Pca2_1 Hf0.5Zr0.5O2 (011) slab in vacuum (8 cation layers), P_s along c, interleaved Hf and Zr atomic layers, H⁺(ads) on the negative surface and NH2⁻(ads) on the positive, 1 each per 37 Å² cell by HSE06 on r2SCAN+rVV10 geometries (remark: not checked against measurements; the bare film is only metastable; sensitive to the arrangement of H) -> change in ionisation energy from the bare film (from the bulk band edge, mean of both faces) 0.41 eV
unsupported 6-cation-layer ZrO2 (110) slab cleaved from the tetragonal P42/nmc phase, indexing cell 3.6 Å × 3.6 Å × 5.2 Å, H2O uptake of 2 per 26 Å² per side by r2SCAN+rVV10 (remark: not checked against measurements; the bare film is only metastable; sensitive to the arrangement of H) -> change in ionisation energy from the bare film (from the bulk band edge, mean of both faces) -2.00 eV